crystal & space group & case & method & remark & result \\
\hline
MoSi$_{2}$ & I4/mmm, No. 139 & cleavage fracture on (111) planes, C11b phase, cleavage between adjacent Si layers, interlayer spacing 0.37 Å & r²SCAN & - & broken-bond density 43.4 per nm²; longitudinal stiffness coefficient C$_{nnnn}$ along the plane normal n 478 GPa \\
gaseous Zr(OtBu)4⁺ & - & doublet, cation of: tetrakis(tert-butoxo)zirconium & ωB97X-D3(BJ) & - & Hirshfeld charge on Zr 0.84 e; least positive Hirshfeld charge on one tert-butoxo ligand -0.09 e; most positive Hirshfeld charge on one tert-butoxo ligand 0.41 e; Hirshfeld spin population ρ$_{spin}$(Zr) 0.01; lowest Hirshfeld spin population on one tert-butoxo ligand 0.00; highest Hirshfeld spin population on one tert-butoxo ligand 0.96 \\
bare Co(0001) slab & - & reaction [C5H7O2]* + MoCl5 → Cl* + [C5H7O2]MoCl4* at a full inhibitor layer of acetylacetone (enol) (bound by Hacac → C5H7O2* + ½ H2; 2.7 per nm²), 1.47 nm² supercell & rev-vdW-DF2//r²SCAN+rVV10 & not checked against measurements; from a constrained structure, not a true saddle; the top may be a constrained point on the way into the layer & transition-state level, with the zero of energy at the separated reactants 0.37 eV \\
a-InGaZnO (In:Ga:Zn = 1:3:2) & - & In atom (bonded to 5 O at 2.06 to 2.22 Å), quenched sample no. 7, free of defects & r²SCAN with semicore states & such values missed their lab check, which had only other elements; a learned potential made the glass & C_Q (e²qQ/h) of ¹¹⁵In -103 MHz \\
B2 MgAg & Pm-3m & (111) top surface, current in that plane and perpendicular to [10-1], single crystal with fully diffuse surfaces & r²SCAN + a Boltzmann size-effect model & not checked against measurements; its bulk resistivity comes from a calculation that missed its lab check & film resistivity ρ at t = 5 nm, T = 295 K 14.2 μΩ-cm; film resistivity ρ at t = 10 nm, T = 295 K 9.13 μΩ-cm; film resistivity ρ at t = 20 nm, T = 295 K 6.37 μΩ-cm \\
an adatom of Ni on free-standing monolayer InSe & - & - & HSE06 & the same atoms are lower as another defect; a hybrid suits the metal reservoir poorly; not checked against measurements & neutral defect formation energy referenced to fcc Ni 1.92 eV \\
bare RuAl(110) surface & - & Ta atom (bonded to 5 Cl, and to Al of the surface) of intact adsorbed TaCl5, 1.00 nm⁻² coverage & r²SCAN ΔSCF on r²SCAN+rVV10 geometries & its lab check passed, but had no case like this; its calibration, in a metal, may not carry over; at best metastable, as a reacted form is lower; less sure for a transition metal in a compound & Ta 4f7/2 core-level binding energy (CLBE, Fermi-level reference, aligned to one measured peak) 24.49 eV \\
B in place of one Rh atom 1.8 Å below the Rh(100) surface & - & B relaxes off the site & r²SCAN+rVV10 on rescaled rev-vdW-DF2 geometries & the same calculation in rev-vdW-DF2 missed its lab check on pure metals & energy change on replacing one rhodium atom with boron drawn from gaseous BH$_{3}$ less 3/2 H$_{2}$, the removed atom going to solid rhodium -0.84 eV; E$_{segr}$ from a like site at 3.7 Å depth to this site (negative if exothermic) -1.07 eV \\
low-density a-InGaZnO$_{4}$ (ρ = 4.75 g/cm³) & - & Ga atom (bonded to 4 O at 1.85 to 1.88 Å), quenched sample no. 5, free of defects & r²SCAN with semicore states & such values missed their lab check; a learned potential made the glass & ⁷¹Ga C_Q 6.5 MHz \\
clean Ru(0001) vs. methylated amorphous SiO$_{2}$ as a proxy for SiOCH, with Si-CH$_{3}$ and OH densities of 2.8 and 1.4 nm⁻² & - & initial uptake of bis(ethylcyclopentadienyl)ruthenium after the inhibitor trimethylamine (100 Pa; a layer with a one-molecule gap in each cell wherever it stays), under 10 Pa of precursor & transition-state theory on r²SCAN+rVV10 (no better than guessing on published processes) & this method missed its lab check on sticking probabilities; first steps on ideal surfaces, not a film's selectivity; one patch of a glass that a learned potential made; the limits are for a further step that takes 1 s or no time; the slab may have a lower form; this approach missed its lab check on selectivity; uptake on Ru(0001) may be too high; uptake on SiOCH may be too high & lower bound on the base-10 logarithm of the uptake rate on Ru(0001) relative to SiOCH at 150 °C 18.8; upper bound on log10 of the uptake-rate ratio, Ru(0001) to SiOCH, at 150 °C 22.8 \\
the reaction Mo((CH3)3CN)2(N(CH3)2)2(g) + 8/3 O3(g) → Mo(s) + 2 CH3C(CH2)CH3(g) + 4 CO2(g) + 7 H2(g) + 2 N2(g) & - & - & ωB97M(2) with measured sublimation enthalpies & the same calculation in ωB97M-V missed its lab check & ΔH$_{rxn}$(298 K) -19.97 eV \\
removal of one neutral fluorine atom from gaseous CoFCl$_{2}$⁻ to leave CoCl$_{2}$⁻ & - & - & ωB97M-V//ωB97X-D3(BJ) & not checked against measurements & dissociation energy at 0 K 4.52 eV \\
LuCoGa$_{5}$ & P4/mmm, No. 123 & structure optimized with r2SCAN & r²SCAN + spin-orbit coupling & - & average Fermi velocity 7.82 ×10⁵ m/s \\
organosilicate glass (SiCOH) with two methyl groups to three Si (modelled as Si27C18O45H54) & - & one NH3 molecule, at one cell's bottleneck, centred 1.74 Å from the nearest atom of the undisturbed glass, closest contact H to H 2.08 Å & r²SCAN+rVV10 & the glass is a bond-switching model; a lower path may be missing; the top is approximate, as no saddle converged & distance covered in the barrier-crossing hop 5.4 angstrom; largest net atomic displacement in the glass network on barrier crossing 0.8 angstrom; barrier height of that single hop above the higher of its two minima, at coarser numerical settings 0.35 eV; saddle-point energy of that single hop relative to its lower-energy endpoint (lower-precision settings) 0.60 eV \\
interface between two L1_2-Al$_{3}$Sc(111) slabs with 8.1 interfacial S atoms per nm² & - & layers listed bottom to top, parallel close-packed rows, the two electrodes aligned & r²SCAN & this method missed its lab check; an idealized interface & W$_{sep}$,min 0.43 J/m2 \\
cleavage of the Ge–O bond by H$_{3}$PO$_{4}$ in water for the Ge(OH)$_{2}$F-OSiH$_{3}$ cluster model of oxidized SiGe & - & microsolvated by 3 extra waters, 1 mol/L etchant, associative route, not the most favorable path found & r²SCAN-D4/SMD//B3LYP-D4 & this method missed its lab check & Gibbs free energy of activation ΔG‡ at 25 °C for the greatest climb from the reactants or any previously reached minimum 53.3 kJ/mol \\